Calculated properties

Calculations on SnInPbBr₅ (space group C2/c, monoclinic) with r2SCAN+rVV10 yield a mean atomic volume of 37 A^3/atom.
With DFT (r2SCAN), we obtain for Sc2Fe3Si5 (space group Ibam) a mean atomic volume of 14 A^3/atom.
Calculations on ScYSbSe (space group R3m, rhombohedral) with r2SCAN+rVV10 yield a mean atomic volume of 25 A^3/atom.
Calculations on MoNaFr₂Br₆ (space group Fm3̄m, cubic) with r2SCAN+U+rVV10 yield a mean atomic volume of 33 A^3/atom.
Calculations on Y₁₀Ge₃As₃ (space group P6̄2m, hexagonal) with DFT (r2SCAN) yield a mean atomic volume of 25 A^3/atom.
With r2SCAN+rVV10, we obtain for Cs₆SI₂Cl₂ (space group C2/m, monoclinic) a mean atomic volume of 53 A^3/atom.
Calculations on Mn₄O₇F (space group C2, monoclinic) with r2SCAN+U yield a mean atomic volume of 10 A^3/atom.
Calculations on Ti3Pd12Ag (space group P4/mmm) with DFT (r2SCAN) yield a mean atomic volume of 15 A^3/atom.